According to r2SCAN+rVV10, the reaction SiH3Me → SiH2Me* + H* (opening one of the surface's Si-Si bonds; SiH3Me = methylsilane) on Si(100)-(2×1), with one H on each dimer atom (1.18 nm² cell) has a Si-Si separation at the saddle point (bond formed in the reaction) of 3.17 Å, a H–Si separation at the saddle point for the bond that forms of 1.64 Å, a Si–H separation at the saddle point for the bond that breaks of 1.57 Å, a Si-Si distance at the transition state, for a bond that the reaction breaks of 3.44 Å, a lower limit on the imaginary-mode wavenumber at the TS of 230 cm^-1 and a zero-point energy of the transition state less that of the separated reactants of -0.03 eV.